Calculated properties

Cd4SiGe3P4As4 (#1) / HSE06 / energy of mixing from CdSiPAs and CdGePAs in the Cc structure 0.914 meV/atom